Simulation summary

Crystal; Case; Functional; Remark; Hf 4f7/2 BE (vs. E_vac of the adsorbate-free surface, one-point calibration to experiment) [eV]
hydroxylated monoclinic HfO2(-111), with 2.3 terminal OH, 2.3 bridging OH and 2.3 H2O per nm²; "surface Hf atom (bonded to 6 O, and to O of the adsorbate; 1.9 Å below the adsorbate-free surface's top heavy atom) beside the adsorbed product of the step O-H* + Ti(OiPr)4 → O-Ti(OiPr)3* + iPrOH, coverage 0.76 per nm²"; PBEsol ΔSCF on r2SCAN+rVV10 geometries; "its lab check passed, but had no case like this; its calibration, in a metal, may not carry over; the product may have lower forms; less sure for a transition metal in a compound"; 20.56